DFT results

According to MACE-MPA-0 (machine-learned potential), VMnNi2 (I4/mmm, no. 139) has an isotropic shear modulus μ (Hill approximation) of 96.09 GPa, a Hill Young's modulus EH of 242.1 GPa, an elastic constant C11 of 199.1 GPa, an elastic constant C12 of 122.0 GPa, an elastic constant C13 of 135.8 GPa and an elastic constant C33 of 412.7 GPa. According to PET-OMat-S (machine-learned potential), TiCoNi2Ge2 (P4mm, no. 99) has an isotropic shear modulus μ (Hill approximation) of 39.30 GPa, a Hill Young's modulus EH of 107.9 GPa, an elastic constant C11 of 173.1 GPa, an elastic constant C12 of 124.9 GPa, an elastic constant C13 of 111.0 GPa and an elastic constant C33 of 240.1 GPa. At the PBEsol level, Hg3S2Se (R3m, no. 160) (at the lattice parameters of Cd3S2Se) shows an isotropic shear modulus μ (Hill approximation) of 13.55 GPa, a Hill Young's modulus EH of 37.97 GPa, an elastic constant C11 of 83.85 GPa, an elastic constant C12 of 58.37 GPa, an elastic constant C13 of 49.78 GPa and an elastic constant C33 of 94.75 GPa. At the PET-OMAD-S (machine-learned potential) level, Ca2CdTe3 (Immm) (on the lattice of Ca2MgTe3) shows an isotropic shear modulus μ (Hill approximation) of 23.98 GPa, a Hill Young's modulus EH of 61.37 GPa, a νH of 0.280, a speed of sound (longitudinal, polycrystalline) of 3.796 km/s, a transverse sound velocity vt of the polycrystalline aggregate of 2.099 km/s and a θD from the mean sound velocity of 225.9 K. At the PET-OMat-S (machine-learned potential) level, Mg2Pb5S5Se2 (Cm, no. 8) shows an isotropic shear modulus μ (Hill approximation) of 25.97 GPa, a Hill Young's modulus EH of 65.68 GPa, a νH of 0.265, a speed of sound (longitudinal, polycrystalline) of 3.510 km/s, a transverse sound velocity vt of the polycrystalline aggregate of 1.986 km/s and a θD from the mean sound velocity of 224.1 K. According to MACE-MPA-0 (machine-learned potential), Y3O2 (R-3m, no. 166) (at the lattice parameters of Y3N2) has an isotropic shear modulus μ (Hill approximation) of 43.74 GPa, a Hill Young's modulus EH of 106.0 GPa, an elastic constant C11 of 137.5 GPa, an elastic constant C12 of 46.02 GPa, an elastic constant C13 of 27.75 GPa and an elastic constant C33 of 90.87 GPa. According to BEEF-vdW, CO2 (P42/mnm) (at 4 GPa) has an isotropic shear modulus μ (Hill approximation) of 6.34 GPa, a Hill Young's modulus EH of 17.64 GPa, an elastic constant C11 of 28.88 GPa, an elastic constant C12 of 27.36 GPa and an elastic constant C13 of 23.09 GPa. In the lab, CO2 (solid, Pa-3) at ambient pressure shows a Young's modulus of 13.12 GPa (80 K). At the PET-MAD-S 1.6+D3(BJ) (machine-learned potential) level, In3GaP2Sb2 (Cm, no. 8) shows an isotropic shear modulus μ (Hill approximation) of 27.80 GPa, a Hill Young's modulus EH of 71.43 GPa, a νH of 0.285, an empirical-model Hv of 4.198 GPa, a speed of sound (longitudinal, polycrystalline) of 4.165 km/s and a transverse sound velocity vt of the polycrystalline aggregate of 2.286 km/s.